Computed values

At the LDA level, Al6Sn5 (R-3c) (remark: doubtful: it includes the strain energy of another functional's geometry) shows a heat of formation of 0.1 eV/atom.